Calculated properties

According to r²SCAN, La2 Sn3 Zn5 (P$\bar{4}$m2) has a D$_{calc}$ of 6.995 g/cm³, a mean nearest-neighbor separation of 2.764 Å, a cell parameter a of 4.586 Å, a lattice constant c of 10.85 Å and a mean radius of the first coordination shell around the tin site of 2.835 Å.